Simulation summary

Calculations on chlorine interstitial (Cl_i) in amorphous In-Ga oxide with In:Ga = 1:2 (at a site where it relaxes in charge state -1 to a chloride ion with one Cl–Ga bond of 2.45 Å and two Cl–In bonds of 2.84 and 2.99 Å, Fermi level at the CBM, relative to ½Cl2) with HISS (remark: a learned potential made the glass; not checked against measurements; one site in one model; includes a lasting rearrangement of the glass) yield a formation energy (charge -1) of -1.25 eV.
Calculations on HCOO adsorbed on Rh(211) precovered with 9.4 CO per nm² (1.07 nm² cell) with RPBE//rev-vdW-DF2 (remark: the same calculation in rev-vdW-DF2 missed its lab check on clean surfaces) yield a formation energy (against H2O(g), CH4(g) and H2(g)) of 3.29 eV and a change in adsorption energy from the clean surface (positive if weaker) of 1.86 eV.
Calculations on an H interstitial near the HfO2/GaAs(110) interface (0.0 Å into the GaAs from interface 2, the lower (110) face of GaAs against HfO2, bonded to 1 H at charge +1, bonded to 1 Hf at charge -1, Fermi level at the VBM of GaAs, against H2 molecules) with DFT (r2SCAN) (remark: one site in one model; the defect moves or rebonds away from this site; not checked against measurements) yield a formation energy (charge +1) of 0.09 eV and a formation energy (charge 0) of 1.06 eV.
Calculations on Al(CH3CH(CH2)CH3)(EtCp) adsorbed on Al/Ru-terminated RuAl(110) with RPBE//rev-vdW-DF2 (remark: the same calculation in rev-vdW-DF2 missed its lab check; an adsorbate's ring lies on the surface, and has nearly left its metal; some starts fell apart, so it may be short-lived) yield a formation energy (against Al(s), CH4(g) and H2(g)) of 10.23 eV.
Calculations on Ni(CH2CHCH2)Cp adsorbed on Si-terminated NiSi2(111) precovered with 15.6 Ni per nm² (surface cell area 1.15 nm²) with rev-vdW-DF2 (remark: this method missed its lab check on clean surfaces) yield a formation energy (against Ni(CH2CHCH2)Cp(g)) of -2.47 eV.
Calculations on V_O near the a-La2O3/a-HfO2 interface (2.3 Å from interface 1 on the amorphous La2O3 side, bonded to 4 La atoms, E_F at the valence-band top of amorphous La2O3, relative to molecular O2) with HISS (remark: one site in one model; includes a wider rearrangement of the stack; not checked against measurements) yield a formation energy (charge +1) of 1.90 eV.
Calculations on Al(CH3) on θ-CuAl2(101), Al/Cu termination with RPBE//rev-vdW-DF2 (remark: the same calculation in rev-vdW-DF2 missed its lab check) yield a formation energy (against Al(s), CH4(g) and H2(g)) of 0.39 eV.
Calculations on In on the As site near the interface of HfO2 on In-terminated InAs(001) (1.1 Å into the InAs from interface 2, the lower cation-terminated (001) face of InAs against HfO2, at a site bonded to 4 In, Fermi level at the VBM of InAs, against tetragonal In and grey As) with HISS (remark: one site in one model; includes a wider rearrangement of the stack; not converged with the cell's size; a hybrid's energy for a metal is a doubtful reference; not checked against measurements) yield a formation energy (charge +4) of 0.17 eV, a formation energy (charge +3) of 1.17 eV and a formation energy (charge +2) of 1.23 eV.
With r2SCAN+rVV10//rev-vdW-DF2, we obtain for CHOH adsorbed on Ru(0001) precovered with 1.3 dmbd per nm² (1.59 nm² cell, dmbd: 2,3-dimethylbutadiene) (remark: the same calculation in rev-vdW-DF2 missed its lab check on clean surfaces; an adsorbed state may be short-lived) a formation energy (against CH4(g), H2O(g) and H2(g)) of 1.28 eV.
Calculations on SiF3 on Si-terminated tetragonal WSi2(112) with 9.6 preadsorbed F atoms per nm² (surface cell area 1.24 nm²) with optB88-vdW//rev-vdW-DF2 (remark: the same calculation in rev-vdW-DF2 missed its lab check on clean surfaces; the surface itself rearranges; the layer rearranges into a higher form than its reference, and a lower one may exist; an adsorbed state may be short-lived; may include a further rebuilding of the surface) yield a formation energy (against HF(g), SiH4(g) and H2(g)) of -3.84 eV and a change in adsorption energy from the clean surface (positive if weaker) of 1.02 eV.
With rev-vdW-DF2, we obtain for CH3CHCH* on Al-terminated Ni2Al3(10-11) (remark: this method missed its lab check) a formation energy (against CH4(g) and H2(g)) of 2.08 eV.
With DFT (r2SCAN), we obtain for F_i in a-In-Ga-Zn-O (In:Ga:Zn = 1:3:2) (site where it relaxes to a fluoride ion in the -1 charge state, F coordinated to Ga (2.00 Å) and In (2.24 Å), Fermi level at the CBM, relative to ½F2) (remark: a learned potential made the glass; not checked against measurements; one site in one model) a formation energy (charge -1) of -3.60 eV.
With r2SCAN+rVV10, we obtain for W on Hf's site near the interface of amorphous HfO2 on monolayer WS2 (2.2 Å into the amorphous HfO2 from interface 1, at a site bonded to 7 O, Fermi level at the VBM of monolayer WS2, against bcc W and hcp Hf) (remark: one site in one model; the defect moves or rebonds away from this site; not checked against measurements) a formation energy (charge 0) of 6.03 eV and a formation energy (charge -1) of 7.72 eV.
Calculations on CCHCHC on Pt(111) with rev-vdW-DF2 (remark: this method missed its lab check) yield a formation energy (against CH4(g) and H2(g)) of 4.41 eV.
With HISS, we obtain for an O vacancy in the near-interface region of amorphous SiO2 on a single MoS2 layer (molecular O2 reference state, Fermi level at E_v of the MoS2 monolayer, site bonded to 2 Si lying 4.0 Å into amorphous SiO2 from interface 2) (remark: one site in one model; not checked against measurements) a formation energy (charge +2) of 6.57 eV, a formation energy (charge +1) of 6.45 eV and a formation energy (charge 0) of 6.03 eV.
With HISS, we obtain for an O vacancy near the interface of HfO2/SiO2 on Si(001) (model 2) (0.3 Å into the amorphous HfO2 from interface 3, the second interface of SiO2 with HfO2, at a site bonded to 3 Hf, Fermi level at the VBM of Si, against O2 molecules) (remark: one site in one model; not checked against measurements) a formation energy (charge +1) of 6.16 eV and a formation energy (charge 0) of 7.02 eV.